Compound & Symmetry & Method & Result \\
\hline
CHF$_{2}$KO$_{4}$S$_{2}$ & P2$_{1}$/c & HSE06 & calculated band gap 6.69 eV \\
BaPbSe$_{2}$ & Pmm2 & r2SCAN shifted to the HSE06 gap with spin–orbit coupling & refractive index at long wavelengths 3.13; electronic permittivity 9.80; refractive index at 589 nm 3.82; birefringence at long wavelengths 0.280; birefringence at 589 nm 0.743; onset of direct absorption at 1 per μm 1.04 eV \\